hcp cadmium metal, -1.5% uniaxial strain parallel to [11-20] | LDA (remark: doubtful) | mean Fermi velocity 12.54 10⁵ m/s | energy relative to the unstrained cell 1.071 meV/atom
Ti3Te (Pm-3m, No. 221) | r2SCAN+SOC (remark: doubtful) | mean Fermi velocity 2.512 10⁵ m/s
Ag3Al (Pmm2) | WC (remark: doubtful) | mean Fermi velocity 9.270 10⁵ m/s
InSnSb (P3m1, No. 156), keeping the AuSnSb lattice | SCAN+rVV10 (remark: doubtful) | mean Fermi velocity 9.950 10⁵ m/s
LaPt3 (Pm-3m, No. 221) | SG4 (remark: doubtful) | mean Fermi velocity 4.260 10⁵ m/s
BaYAu2 (P4/mmm, No. 123) | HSE12s+SOC | mean Fermi velocity 4.671 10⁵ m/s
MgPt2Ga (P4/mmm, No. 123) | r2SCAN (remark: doubtful) | mean Fermi velocity 10.64 10⁵ m/s
ordered In0.5Al0.5Sn (P4/mmm, No. 123) | WC (remark: doubtful) | mean Fermi velocity 10.47 10⁵ m/s
RuRhGa2 (Fm-3m, No. 225) | LDA (remark: doubtful) | mean Fermi velocity 7.828 10⁵ m/s
MoCu2 (P4/mmm, No. 123) | HISS (remark: doubtful) | mean Fermi velocity 7.874 10⁵ m/s
AuCu (Pm-3m) | LAK (remark: doubtful) | mean Fermi velocity 10.85 10⁵ m/s
AgIn2Sn (Cm, No. 8) | optB88-vdW | mean Fermi velocity 9.570 10⁵ m/s